Simulation summary

According to MACE-MPA-0 (machine-learned potential), MnFeCo2Ni8 [Fmm2] has a formation energy of 0.0 eV per atom.

At the PET-OMat-S (machine-learned potential) level, cubic HgMg3Se4 [Pm-3m] shows a formation energy of -0.9 eV per atom.

At the PET-OMAD-S (machine-learned potential) level, tetragonal CNZr4 [I-4m2] shows a formation energy of -1.0 eV per atom.

At the PBEsol level, VRuCo2 [P4/mmm] shows a formation energy of -0.2 eV per atom.

At the optB88-vdW level, trigonal BiLaO6Ti [P312] (remark: doubtful: it includes the strain energy of another functional's geometry) shows a formation energy of -2.6 eV per atom.

At the optB88-vdW level, tetragonal InPd6Zr [P4/mmm] (remark: doubtful: it includes the strain energy of another functional's geometry) shows a formation energy of -0.7 eV per atom.

According to PET-OMat-S (machine-learned potential), monoclinic Ir2Ni2V [C2/m] has a formation energy of -0.3 eV per atom.

At the HSE06 level, monoclinic Cs2F4RbTl [P2/m] shows a formation energy of -2.4 eV per atom.

According to r2SCAN+D3(BJ), trigonal CdPbSeTe [P3m1] has a formation energy of -0.4 eV per atom.

According to r2SCAN+rVV10, Ba3Zr2PbO9 [P-3m1] has a formation energy of -3.1 eV per atom.

According to r2SCAN, orthorhombic AgLaOS [Cmme] has a formation energy of -2.3 eV per atom.

According to HSE06, cubic Cu4NiZr [F-43m] (remark: doubtful: it includes the strain energy of another functional's geometry) has a formation energy of -0.1 eV per atom.

According to PBEsol, orthorhombic CdCs2Te2 [Ibam] has a formation energy of -0.9 eV per atom.

According to PBEsol, LuScCu2O2Se2 [P4mm] has a formation energy of -1.9 eV per atom.

At the MACE-MPA-0 (machine-learned potential) level, orthorhombic CoCuPd [Imm2] shows a formation energy of 0.1 eV per atom.

At the r2SCAN+D4 level, rhombohedral CdO8S2Sr [R-3] shows a formation energy of -2.0 eV per atom.